Task: estimate the BLYP result for Cd2Mg3O6Zn (Pm, No. 6).
Answer: formation energy referenced to the Pm phases of MgZnO2 and MgCdO2 1.974 meV/atom